DFT results

crystal & space group & system & functional & remark & result \\
\hline
Mo & - & (110) face, 13.4 Å thick film & DFT (PBE) & - & near-Fermi-level density of states (DOS, window half-width ≈ 0.2 eV) 0.826 states/eV per atom \\
TiMoN & I41md & (110) face, 5.9 Å thick film & optB88-vdW & doubtful: it includes the strain energy of another functional's geometry & surface formation energy 2.92 J m⁻² \\